{"compound": "bismuth nickelate (BiNiO3)", "space_group": "R3m", "method": "CHGNet 0.3.0 (machine-learned potential)", "remark": "without LO-TO splitting", "highest optical phonon frequency at Γ [cm-1]": 486}